Calculated properties

Calculations on the reaction O-H* + HfCpCl3 → O-HfCl3* + CpH (HfCpCl3 = trichloro(cyclopentadienyl)hafnium) at a full inhibitor layer of butanethiol (bound by BuSH + OH* → C4H9S* + H2O; 3.3 per nm²) on amorphous HfO2 surface bearing 6.7 OH groups per nm² (slab cell with a surface area of 1.19 nm²) with HSE06-D3(BJ)//r²SCAN+rVV10 (remark: not checked against measurements; an unconfirmed saddle; one patch of a glass that a learned potential made) yield a transition-state level, with the zero of energy at the separated reactants of 0.80 eV, an ETS − EIS, with the adsorbed state as initial state (IS) of 2.30 eV and a shift of the transition-state energy by the inhibitor, inhibited less uninhibited surface, each at its best site of 2.10 eV. With optB88-vdW//r²SCAN+rVV10, we obtain for the reaction RuO4 → RuO3* + O* on W(110)-(2×1)-O (0.5 ML, threefold hollow sites) (slab cell with a surface area of 1.13 nm²) (remark: r2SCAN+rVV10 missed its lab check on barriers; a higher saddle may lie on the way; a lower path may exist; other bonds change too) a transition-state level, with the zero of energy at the separated reactants of -6.27 eV. Calculations on the reaction [C8H17O3P]H* + HfCp(NMe2)3 → [C8H17O3P]Hf(C5H5)(NMe2)2* + HNMe2 (HfCp(NMe2)3 = (cyclopentadienyl)tris(dimethylamido)hafnium) at a full inhibitor layer of octylphosphonic acid (bound by OctPO3H2 → PC8H18O3* + ½ H2; 5.4 per nm²) on bare Cu(111) (1.48 nm² cell) with optB88-vdW//r²SCAN+rVV10 (remark: not checked against measurements; from a constrained structure, not a true saddle) yield a transition-state level, with the zero of energy at the separated reactants of 10.59 eV and an ETS − EIS, with the adsorbed state as initial state (IS) of 11.36 eV. Calculations on the reaction HfCl4 → HfCl3* + Cl* at a full inhibitor layer of butanal (bound by butanal → C4H7O* + ½ H2; 5.6 per nm²), less one molecule per cell, on bare (100) face of TiN (slab cell with a surface area of 1.78 nm²) with r²SCAN+rVV10 (remark: not checked against measurements; from a constrained structure, not a true saddle; other bonds change too; the top may be a constrained point on the way into the layer) yield a transition-state level, with the zero of energy at the separated reactants of 0.16 eV and a shift of the transition-state energy by the inhibitor, inhibited less uninhibited surface, each at its best site of 2.21 eV.